[HSEsol] Ni9In2Sb (space group P-3m1) (remark: doubtful): formation energy referenced to the Pm-3m phases of Ni3In and Ni3Sb = -35.03 meV per atom